orthorhombic Mg3HfZr2Ni3 (Amm2, orthorhombic)
functional: DFT (r2SCAN)
mean interatomic distance between hafnium and its 11 nearest neighbouring atoms: 2.938 Å